DFT results

anisotropic Eliashberg theory in PBEsol gives rhombohedral PbInTe2 (space group R-3m) a Tc (aniso. Eliashberg) of 3.3 K.

r²SCAN+rVV10 gives trigonal ZnSnS2 (space group P3m1) a magnetic moment per atom of 0.00 μB/atom.

DFT (r2SCAN) gives monoclinic NaNbN2 (space group P2/c) a density ρ of 4.92 g cm⁻³ and a cohesive energy of 5.27 eV/atom.

DFT (r2SCAN) predicts that rhombohedral YZnAsO (space group R-3m) has a formation energy from the elements of -2.03 eV/atom.

the Bethe-Salpeter equation (on r²SCAN's bands) predicts that ferroelectric LiTaO3 has a Bethe-Salpeter binding energy Eb of the first singlet exciton of 0.712 eV, an E(first bright exciton) − E(S1) of 172 meV, a total oscillator strength per unit volume of the lowest-energy bright exciton of 1.52 per nm³ and an E(S1) − E(T1) of 173.4 meV.

derived from r²SCAN and from Eliashberg theory (on PBEsol's linear response) predicts that tetragonal HfTiZn (space group I4mm) has a thermodynamic critical field Hc at 0 K of 29 mT.

DFT (r2SCAN) gives monoclinic MgBeAl2Te5 (space group Cm) an average volume per atom of 30.6 Å3/atom.

DFT (r2SCAN) gives Hf8Pd7BeSn8 (space group F-43m) an average volume per atom of 20.9 Å3/atom.

Boltzmann equation in r²SCAN predicts that rhombohedral Li2ZnMo2N4 (space group R-3m) (temperature: 300) has a direction-averaged lattice contribution to the thermal conductivity at 300 K from Boltzmann transport theory at the r2SCAN level of 16.28 W/mK, a r2SCAN BTE phonon thermal conductivity κph in the direction of poorest heat conduction at 300 K of 3.23 W/mK, a r2SCAN Boltzmann-transport lattice thermal conductivity anisotropy (highest/lowest direction) at 300 K of 7.06, a mean relative spectral width of the phonon modes at 300 K from Boltzmann transport theory at the r²SCAN level of 0.9 % and a ratio of coherence conductivity κc to total lattice thermal conductivity κL at 300 K (BTE with the r2SCAN functional) of 1 %.

r²SCAN with spin-orbit coupling predicts that YIrTe (space group F-43m) has an E_inv (r2SCAN, negative for inverted bands) of -0.62 eV.

rev-vdW-DF2 predicts that Sb2PoTe2 (space group P-3m1) has a formation energy from the elements of -0.06 eV/atom.

r²SCAN+rVV10 gives monoclinic K3CuAu2Bi2 (space group C2/m) a formation energy from the elements of -0.34 eV/atom.

r²SCAN+rVV10 predicts that trigonal ZrAl4C4 (space group P-3m1) has an average volume per atom of 11.8 Å3/atom.

r²SCAN+rVV10 predicts that orthorhombic K2CuGaP2 (space group Pmma) has a magnetic moment per atom of 0.00 μB/atom.

r²SCAN, averaged at 300 K gives ReAlSi (space group Imm2) a ⟨mh*⟩ of 0.31 m0.

a learned potential, harmonic, on a structure that the potential relaxed and DFT didn't gives rhombohedral W2Te3O15 (space group R-3c) (element: Te) a lowest Γ-point optical phonon frequency from a machine-learned potential (negative if imaginary) of 74 cm-1, a highest Γ-point phonon frequency without LO-TO splitting (machine-learning potential) of 1003 cm-1, a lowest phonon frequency at cell-doubling wavevectors from a machine-learning potential (negative if imaginary) of 37 cm-1, an imaginary soft-mode frequency from an ML potential (most negative value, 0 if none) of 0 cm-1, a MLIP maximum phonon frequency of 1003 cm-1 and a ⟨ωph⟩ (ML potential) of 423 cm-1.